Simulation summary

According to r2SCAN+D3(BJ), Ti3Si4C7 (R3m) (-1% biaxial strain in the (10-10) plane) has an E(ε) − E(0) of 3.199 meV per atom and an average in-plane stress (tensile positive) of -4.566 GPa.

According to HSE12s, Ba2Br5 (Ibam) (-0.75% biaxial strain in the (001) plane) has an atomic volume of 32.7 A^3/atom.

At the DFT-LDA level, Si2GeSn (Pmm2) shows an atomic volume of 23.0 A^3/atom.

At the r2SCANh level, Al2NP (P3m1) (at 5 GPa) shows a computed energy gap of 0.50 eV.

At the GW (G0W0@r2SCAN) level, Sr2ZnSe2F2 (P-4m2) (on the lattice of Sr2ZnTe2F2) shows a computed energy gap of 3.01 eV.

According to r2SCAN+rVV10, Pb5SnS4Se2 (P-3m1) (-1.2% biaxial strain in the (11-20) plane) has an E(ε) − E(0) of 2.683 meV per atom and an average in-plane stress (tensile positive) of -1.358 GPa.

According to r2SCAN+D4, Li2HgBr4 (I-42m) (at 0.5 GPa) (remark: without LO-TO splitting) has an ω_max(Γ) of 338 cm-1.

According to GGA-PBEsol, Mg3Zn2O5 (C2/m) (-0.75% biaxial strain in the (010) plane) has a lowest zone-centre optic mode frequency (negative when imaginary) of 136.8 cm-1.